First-principles data

- orthorhombic CrCoB in Fmmm: DFT-HSE06 density of states N(E) averaged over approximately E_F ± 0.4 eV 0.332 states/eV per atom, degree of spin polarisation around E_F -15.90 %, maximum site-projected spin moment 1.783 μB